DFT-r2SCAN gives cubic Mo3 Si1 (Pm3̄n, No. 223) (Cr3Si-type structure, in tension along [111], other stresses relaxed) a strain energy (at 15% tensile strain) of 234.2 meV/atom, a strain energy (at 17.5% tensile strain) of 300.0 meV/atom, a strain energy (at 20% tensile strain) of 367.3 meV/atom, a strain energy (at 22.5% tensile strain) of 433.6 meV/atom and a strain energy (at 25% tensile strain) of 496.6 meV/atom. DFT-r2SCAN predicts that an ordered alloy with Ta on 1 of 16 Mo sites in Mo (Im-3m) (neutral Mo15Ta cell of symmetry Pm-3m, in tension along [100], other stresses relaxed) has a strain energy (at 13.4% tensile strain) of 255.7 meV/atom, a strain energy (at 15% tensile strain) of 299.6 meV/atom and a strain energy (at 17.5% tensile strain) of 367.5 meV/atom.